amorphous In-Ga-Zn-O (In:Ga:Zn = 2:1:3), Zn atom (bonded to 4 O; 3.90 Å from the defect) at interstitial H (charge +1; as a hydroxyl; nearest metals Ga at 2.5 Å, In at 2.5 Å, Ga at 2.8 Å, Zn at 2.9 Å and In at 2.9 Å); HSE06 on r2SCAN geometries (remark: such values missed their lab check; a learned potential made the glass); quadrupole coupling C_Q of ⁶⁷Zn 36.6 MHz
amorphous Ga-Zn-O with Ga:Zn = 1:5, Zn atom (bonded to 4 O; 3.47 Å from the defect) at an O vacancy holding one H (charge +1; as H on metal; the missing O was bonded to 1 Ga and 2 Zn; nearest metals Ga at 1.7 Å, Zn at 1.9 Å, Zn at 2.1 Å, Ga at 3.2 Å and Zn at 3.2 Å); LAK on r2SCAN geometries (remark: such values missed their lab check; a learned potential made the glass); quadrupole coupling C_Q of ⁶⁷Zn -16.7 MHz
amorphous In-Zn-O with In:Zn = 1:3, Zn atom (bonded to 4 O; 3.94 Å from the defect) at interstitial H (charge -1; as H on metal; nearest metals Zn at 1.6 Å, Zn at 1.7 Å, In at 3.0 Å, Zn at 3.0 Å and In at 3.1 Å); LAK on r2SCAN geometries (remark: such values missed their lab check; a learned potential made the glass; the structure isn't a minimum in HSE06; usually not the lowest form at this charge); quadrupole coupling C_Q of ⁶⁷Zn 17.8 MHz
amorphous Ga-Zn-O with Ga:Zn = 1:1, Zn atom (neighbours O at 1.94, 1.97 and 2.03 Å; H at 1.72 Å; nearest metal Ga at 2.76 Å; 1.72 Å from the defect) at an O vacancy holding one H (charge +1; as H on metal; the missing O was bonded to 1 Ga and 3 Zn; nearest metals Zn at 1.9 Å, Zn at 1.9 Å, Ga at 2.0 Å, Zn at 2.4 Å and Zn at 3.7 Å); HSE06 on r2SCAN geometries (remark: such values missed their lab check; a learned potential made the glass); quadrupole coupling C_Q of ⁶⁷Zn 25.8 MHz; field-gradient asymmetry η 0.51
amorphous In-Zn-O with In:Zn = 1:2, Zn atom (bonded to 4 O at 1.94 to 2.02 Å), defect-free quenched configuration #5; HSE06 on r2SCAN geometries (remark: such values missed their lab check; a learned potential made the glass); quadrupole coupling C_Q of ⁶⁷Zn -14.2 MHz
amorphous In-Ga-Zn-O (In:Ga:Zn = 3:2:1), Zn atom (neighbours O at 1.95, 1.96 and 1.97 Å; H at 1.85 Å; nearest metal Zn at 3.09 Å; 1.85 Å from the defect) at an O vacancy holding one H (charge +1; as H on metal; the missing O was bonded to 1 In, 1 Ga and 2 Zn; nearest metals In at 2.0 Å, Zn at 2.1 Å, Zn at 2.3 Å, Ga at 2.5 Å and In at 3.6 Å); r2SCAN (remark: such values missed their lab check; a learned potential made the glass; includes a lasting rearrangement of the glass; the sign means little, as η is near 1); quadrupole coupling C_Q of ⁶⁷Zn 24.8 MHz; field-gradient asymmetry η 0.88
amorphous Ga-Zn-O with Ga:Zn = 1:2, Zn atom (bonded to 4 O; 3.72 Å from the defect) at interstitial H (charge -1; as H on metal; nearest metals Zn at 1.6 Å, Zn at 1.6 Å, Ga at 3.0 Å, Zn at 3.5 Å and Zn at 3.6 Å); r2SCAN (remark: such values missed their lab check; a learned potential made the glass; usually not the lowest form at this charge; includes a lasting rearrangement of the glass); quadrupole coupling C_Q of ⁶⁷Zn 16.2 MHz; field-gradient asymmetry η 0.79
amorphous In-Ga-Zn-O (In:Ga:Zn = 2:3:1), Zn atom (bonded to 4 O at 1.89 to 2.30 Å), defect-free quenched configuration #5; HSE06 on r2SCAN geometries (remark: such values missed their lab check; a learned potential made the glass); quadrupole coupling C_Q of ⁶⁷Zn 32.7 MHz
amorphous In-Ga-Zn-O (In:Ga:Zn = 1:3:6), Zn atom (bonded to 3 O; to 4 O without the defect; 2.57 Å from the defect) at an O vacancy holding two H (charge +2; as one H on metal and a hydroxyl; the missing O was bonded to 2 Ga and 1 Zn; nearest metals Ga at 1.8 Å, Ga at 1.9 Å, Zn at 2.6 Å, Zn at 3.2 Å and Ga at 3.4 Å); HSE06 on r2SCAN geometries (remark: such values missed their lab check; a learned potential made the glass); quadrupole coupling C_Q of ⁶⁷Zn 56.6 MHz
amorphous Ga-Zn-O with Ga:Zn = 2:1, Zn atom (bonded to 4 O; 2.75 Å from the defect) at interstitial H (charge -1; as a hydroxyl; nearest metals Ga at 2.5 Å, Zn at 2.6 Å, Ga at 2.7 Å, Zn at 2.7 Å and Zn at 2.9 Å); HSE06 on r2SCAN geometries (remark: such values missed their lab check; a learned potential made the glass; metals trap two of the electrons; includes a lasting rearrangement of the glass); quadrupole coupling C_Q of ⁶⁷Zn 25.8 MHz
amorphous In-Zn-O with In:Zn = 1:5, Zn atom (bonded to 4 O; 2.35 Å from the defect) at interstitial H (charge +1; as a hydroxyl; nearest metals Zn at 2.4 Å, Zn at 2.4 Å, Zn at 2.5 Å, In at 2.7 Å and Zn at 2.7 Å); HSE06 on r2SCAN geometries (remark: such values missed their lab check; a learned potential made the glass); quadrupole coupling C_Q of ⁶⁷Zn 13.0 MHz
amorphous In-Zn oxide (In:Zn = 2:1), Zn atom (bonded to 4 O at 1.93 to 2.08 Å), defect-free, quenched sample 6; r2SCAN (remark: such values missed their lab check; a learned potential made the glass); quadrupole coupling C_Q of ⁶⁷Zn -22.0 MHz; field-gradient asymmetry η 0.21
amorphous Ga-Zn-O with Ga:Zn = 5:1, Zn atom (bonded to 4 O and 1 H; to 6 O without the defect; 2.23 Å from the defect) at an O vacancy holding one H (charge -1; as H on metal; the missing O was bonded to 3 Ga and 1 Zn; nearest metals Ga at 1.6 Å, Ga at 1.7 Å, Ga at 2.3 Å, Zn at 2.6 Å and Ga at 3.4 Å); LAK on r2SCAN geometries (remark: such values missed their lab check; a learned potential made the glass; metals trap two of the electrons); quadrupole coupling C_Q of ⁶⁷Zn 21.0 MHz